First-principles data

At the DFT-PBEsol level, Mg3In3Ge2 (Pm) shows a density of states within about 0.4 eV of the Fermi energy of 0.382 states/eV per atom.

At the DFT-PBE level, HfVRe (Imma) shows a density of states within about 0.4 eV of the Fermi energy of 0.584 states/eV per atom.